RbV3Sb5 in P6/mmm, double counting: fixed, kelvin: 600 by PBEsol+DMFT at 600 K with a fixed double counting -> smaller of the magnetic-ion shares of the valence and conduction band edge states in DMFT, taken as 0 when no gap exists or a wide band sets it 0.0 %
Na3ZnO(PO4) in Pna21 by DFT-r2SCAN -> E_form -2.18 eV per atom